Crystal & Symmetry & Theory & Remark & net magnetization [μB per atom] \\
\hline
Cu$_{2}$ZnSnSeS$_{3}$ & P1 & DFT-r2SCAN & - & 0.0 \\
MgIn$_{2}$Se$_{4}$ & Fd$\bar{3}$m & r2SCAN+rVV10 & - & 0.0 \\
CaHfN$_{2}$ & P4$_{3}$2$_{1}$2 & DFT-r2SCAN & - & 0.0 \\
wurtzite InP & P63mc & r2SCAN+rVV10 & - & 0.0 \\
K$_{2}$In$_{2}$Sb$_{3}$ & P2$_{1}$/c & r2SCAN+rVV10 & - & 0.0 \\
Rh16W7MoO48 & Fmmm & DFT-r2SCAN & - & 0.0 \\
CsTbCdTe$_{3}$ & Cmcm & HSE06+D3 & 4f moments left out & 0.0 \\
Ba$_{5}$Sb$_{3}$ & P6$_{3}$/mcm & DFT-r2SCAN & the magnetic order is undecided & 0.1 \\
Ca$_{3}$In$_{2}$Cl$_{8}$ & C2/m & r2SCAN+rVV10 & - & 0.0 \\
ordered NbW$_{0.125}$Mo$_{0.875}$O$_{4}$ & Fmm2 & r2SCAN+U & - & 0.0 \\
Ca$_{7}$MgSi$_{8}$Te$_{8}$O$_{48}$ & P312 & r2SCANh & - & 0.0 \\
Hg$_{2}$CdTe$_{3}$ & Cmc2$_{1}$ & r2SCAN+rVV10 & - & 0.0 \\
Sc$_{4}$NiAl & F$\bar{4}$3m & DFT-r2SCAN & - & 0.1 \\
Y4InN3 & P63/mmc & DFT-r2SCAN & - & 0.0 \\
PrCd2Sn & P4/mmm & r2SCAN+rVV10 & 4f moments left out & 0.0 \\
wurtsalt ZnZrN$_{2}$ & P3m1 & SCAN & - & 0.0 \\
La$_{2}$Zn$_{6}$Si$_{3}$ & P$\bar{6}$2m & DFT-r2SCAN & - & 0.0 \\
α-Li$_{2}$IrO$_{3}$ & C2/m & DFT-r2SCAN & - & 0.0 \\
ScRh$_{3}$Ga$_{2}$ & Cmmm & DFT-r2SCAN & - & 0.0 \\
BiInTe & Pnma & DFT-r2SCAN & - & 0.0 \\
Ca$_{2}$Zn$_{2}$P$_{3}$ & C2/m & DFT-r2SCAN & - & 0.0 \\
YbAgSn & P-6m2 & r2SCAN+rVV10 & the magnetic order is undecided & 0.0 \\
AgMgGaTe$_{3}$ & C222$_{1}$ & DFT-HSE06 & - & 0.0 \\
Cu$_{8}$Ga$_{7}$OsO$_{16}$ & P1 & DFT-r2SCAN & the magnetic order is undecided & 0.0 \\